Calculated properties

Ga₄SrBaO₈ [P1, triclinic]
functional: MACE-MPA-0 (machine-learned potential)
volume: 15.9 Å^3/atom

CoRhSr₂Si₂ [P4̄m2, tetragonal]
functional: r2SCAN
length of lattice vector a: 3.984 angstrom
unit-cell parameter c: 9.070 angstrom
crystal density: 4.535 g/cm3
⟨d_NN⟩: 2.617 angstrom